| Formula | Functional | Remark | Relative energy of substitutional N, referenced to the most stable N state there [eV] | Relative energy of interstitial N, referenced to the most stable N state there [eV] |
|---|---|---|---|---|
| N diffusion along the Σ3 (111)[1-10] symmetric tilt grain boundary in bcc Ta | PBEsol | the same calculation in r2SCAN missed its lab check | 0.96 | 0.00 |
| diffusion of N in bulk bcc W | RPBE | the same calculation in r2SCAN missed its lab check | 0.73 | 0.00 |